First-principles data

r²SCAN predicts that ZrSnP₂I₂ in Pm, no. 6 (remark: doubtful) has a density of states within about 0.2 eV of the Fermi level of 0.251 states/eV per atom. PBE+SOC gives W2CuAl5 in P4/mmm (remark: doubtful) a density of states within about 0.2 eV of the Fermi level of 0.128 states/eV per atom. PBEsol gives TaNbO₅ in Pm, no. 6 (+2% axial strain in the [100] direction) an energy relative to the unstrained cell of 3.757 meV/atom and a uniaxial stress, positive in tension of 4.442 GPa. PBEsol predicts that ordered Sn₀.₅Ge₀.₂₅Si₀.₂₅O₂ in Cmmm, no. 65 has a longest distance from Ge to its first shell of neighbours of 1.962 Å. GFN1-xTB (tight binding) predicts that Sn₂PbSi₅ in Pm, no. 6 (biaxially strained by +3.6% in the (001) plane) has a volume of 27.7 Å³ per atom. mBJ gives LuGaAl₂O₆ in R3, no. 146 a theoretical smallest direct gap of 5.845 eV. r²SCAN predicts that CoHf₂O₅ in Cmcm, no. 63 has a net magnetic moment of 0.38 μB per atom. PBEsol predicts that Sb in Im-3m has a bulk modulus of 71 GPa. Experimentally, Sb (trigonal, R-3m) has a bulk modulus of 40.4 GPa (single crystal, 295 K, Reuss value from single-crystal elastic constants). PBE predicts that ordered Sn₀.₁Ge₀.₉ in Imm2, no. 44 (remark: doubtful) has a density of states within about 0.2 eV of the Fermi level of 0.039 states/eV per atom. GW (G0W0@PBEsol) gives cubic LaAlO3 in Pm-3m (+3% biaxial strain in the (110) plane, other dimensions held) a theoretical smallest direct gap of 4.773 eV. In experiments on unstrained LaAlO3 (perovskite, R-3c), the band gap is 5.6 eV. SevenNet-0 (machine-learned potential) gives LuYIn₄Ga₂ in Pmm2, no. 25 a shear modulus (Hill average) of 11.10 GPa and a Young's modulus (Hill average) of 31.13 GPa. MACE-MPA-0 (machine-learned potential) gives AuAg8In2Sb in Amm2 (-0.8% biaxial strain in the (001) plane) an energy relative to the unstrained cell of 0.624 meV/atom and a mean in-plane stress, positive in tension of -0.634 GPa. PBE+D3(BJ) gives TlLiOS in P4/nmm, no. 129 a volume of 15.8 Å³ per atom. GFN1-xTB (tight binding) predicts that GeSi2N4 in Cc (-3% uniaxial strain along [001], other dimensions held) has an energy relative to the unstrained cell of 10.88 meV/atom and a uniaxial stress, positive in tension of -10.91 GPa. LDA gives Ag in R3̄m, no. 166 (+3% axial strain in the [11̄00] direction) a density of states within about 0.2 eV of the Fermi level of 0.283 states/eV per atom, a mean Fermi velocity of 13.11 10⁵ m/s and a uniaxial stress, positive in tension of 3.096 GPa. SevenNet-l3i5 (machine-learned potential) gives ordered Ga₀.₅In₀.₅N in Pmc2₁, no. 26 a formation energy of -0.20 eV per atom. optB88-vdW predicts that berlinite AlPO₄ in P3₁21, no. 152 has a theoretical smallest direct gap of 5.697 eV. PBE+D3(BJ) predicts that ordered WS₁.₅Te₀.₅ in Imm2, no. 44 (biaxially strained by -1.2% in the (010) plane) has a lattice constant a of 3.196 Å, a lattice constant b of 25.94 Å, a lattice constant c of 5.494 Å, a density of 8.625 g/cm³, a mean distance to the nearest neighbour of 2.451 Å and a shortest distance from W to its first shell of neighbours of 2.387 Å. PBEsol predicts that HfZr₂V₂N₅ in R3̄m, no. 166 ((112̄0) in-plane biaxial strain of +4.5%, no out-of-plane cell relaxation) has a density of states within about 0.2 eV of the Fermi level of 0.573 states/eV per atom, an energy relative to the unstrained cell of 77.00 meV/atom and a mean in-plane stress, positive in tension of 23.90 GPa. LDA+U gives T-phase BiFeO₃ (biaxially strained by +1.6% in the (001) plane) a net magnetic moment of 0.00 μB per atom. In the lab, BiFeO3 (perovskite) shows a saturation moment per atom of 0.01 μB (in a saturating field, 5 K, weak ferromagnetism of canted antiferromagnet, epitaxial film, SQUID magnetometry). optB88-vdW predicts that K₂BiCPO₇ in P2₁/m, no. 11 (+4.5% axial strain along [100] at fixed cross-section) (remark: doubtful) has a hole mass (harmonic mean over directions) of 1.545 m_e. PET-OMat-S (machine-learned potential) predicts that a sheet of BiSbSe2Te (-1% biaxial strain in its plane) has an energy relative to the unstrained cell of 1.346 meV/atom and a mean in-plane stress, positive in tension of -0.693 N/m. PBEsol gives Co5CuSn2 in Pmm2 a net magnetic moment of 0.64 μB per atom. GFN1-xTB (tight binding) predicts that NbW3S7Se in Cm (-2% uniaxial strain along [100]) has a theoretical band gap of 0.00 eV. LDA predicts that ordered HfS₁.₅Se₀.₅ in P3m1, no. 156 has a hole mass (harmonic mean over directions) of 0.277 m_e. LDA predicts that PbCd₄S₄Se in I4̄m2, no. 119 (biaxially strained by +3% in the (100) plane) has a lattice constant c of 31.14 Å, a density of 5.283 g/cm³, a mean distance to the nearest neighbour of 2.568 Å, a shortest distance from S to its first shell of neighbours of 2.523 Å, a longest distance from S to its first shell of neighbours of 2.823 Å and a strain normal to the (100) plane of -3.191 %. WC predicts that WC-type MoP has a formation energy of -0.73 eV per atom. PBE+D3(BJ) predicts that ordered W₀.₇₅Mo₀.₂₅S₁.₅Se₀.₅ in Imm2, no. 44 has a lattice constant a of 3.184 Å, a lattice constant b of 24.67 Å, a lattice constant c of 5.508 Å, a density of 7.657 g/cm³ and a mean distance to the nearest neighbour of 2.426 Å. PBEsol gives ordered PbTe₀.₅S₀.₅ in Ima2, no. 46 (at the lattice parameters of Hg₂TeS) a density of states within about 0.2 eV of the Fermi level of 0.313 states/eV per atom. HSEsol predicts that Ba₂TiSnO₆ in P4mm, no. 99 (at the lattice parameters of Pb₂TiSnO₆) has a theoretical band gap of 2.86 eV. WC gives ordered Ba₀.₅Sr₀.₅TiO₃ in P4/mmm, no. 123 a theoretical band gap of 1.74 eV. When Ba0.5Sr0.5TiO3 (alloy, Pm-3m) is measured, the optical gap is 3.96 eV (film). PBEsol+D3 gives ordered Sn₀.₅Si₀.₅O₂ in P2, no. 3 (+1% axial strain in the [010] direction) a theoretical smallest direct gap of 2.128 eV.